Crystal  Symmetry  Case  Theory  Result
Ru<sub>2</sub>RhNiAl<sub>4</sub>  P4mm  -  DFT-r2SCAN  V/N 12.9 Å^3/atom
magnesium carbodiimide (MgCN<sub>2</sub>)  R-3m  -  M06-SX  calculated minimum direct band gap 6.123 eV
YPdGeSi  Cmcm  +0.5% biaxial strain in the (010) plane  DFT-r2SCAN  largest Si–ligand distance in the first coordination shell 2.426 Å; strain component in the direction normal to (010) -0.602 %
NaCa<sub>2</sub>Ga<sub>4</sub>  Immm  -  DFT-PBEsol  mass density 3.947 g/cm³; mean nearest-neighbor separation 2.787 Å; lattice parameter along the a axis 3.779 Å; length of lattice vector b 4.409 Å; c 19.29 Å; avg. NN distance at the Na site (12 neighbors) 3.189 Å